the Re-Zn compound ReZn in Pm-3m, cubic was studied in MACE-MPA-0 (machine-learned potential), where its elastic constant C11 equals 159.3 GPa, its elastic constant C12 equals 223.8 GPa and its elastic constant C44 equals 117.1 GPa. alpha′-FeCo (-3.6% (001) biaxial strain) was studied in r2SCAN meta-GGA, where its magnetic moment equals 2.34 μB/atom. Experiment gives unstrained FeCo (Pm-3m) a saturation moment per atom of 2.5 μB (0 K). Within GGA-PBEsol, GeSSe in Cc (-2% uniaxial strain along [001]) is found to have a volume of 25.3 Å³/atom. ordered PbS0.5Te0.5 in C2/m, monoclinic was studied in r2SCAN meta-GGA (remark: doubtful), where its electron effective mass equals 0.15 m_e. AlB3N4 in Imm2, orthorhombic was studied in PBE+D3(BJ), where its theoretical smallest direct gap equals 2.730 eV. Within PBEsol+D3(BJ), Mg5ZnO6 (magnesium zinc oxide) in Cmmm, orthorhombic (P = 12 GPa) is found to have a hole mass (harmonic mean over directions) of 0.785 m_e. MgZnSe2 in P4/mmm (+2.25% shear strain between [110] and [001]) was studied in GGA-PBEsol (remark: doubtful), where its density of states within about 0.2 eV of the Fermi level equals 0.108 states/eV per atom. Within PET-OMAD-S (machine-learned potential), the Ru-Ni compound RuNi in P4/mmm, tetragonal (sheared by +3% between the [001] and [100] axes) is found to have an energy relative to the unstrained cell of 5.916 meV/atom and a shear stress of 5.292 GPa.